Computed values

- Ti at the (11-23)[1-100] symmetric tilt grain boundary in hcp Ru, substituting for Ru 1.2 Å from the boundary plane, one solute atom per 0.83 nm²: r2SCAN (remark: this method missed its lab check) segregation energy from a substitutional site in bulk Ru (negative if bound) -0.44 eV